Computed values

## NEt3 adsorbed on TiN(111), with a full layer of O in the places of the next N, molecularly adsorbed at 1.08 per nm²
rev-vdW-DF2 results
remark: an idealized termination; a bond of the surface opens
shortest bond length between an N atom of the adsorbate and an Ti atom of the surface: 2.16 Å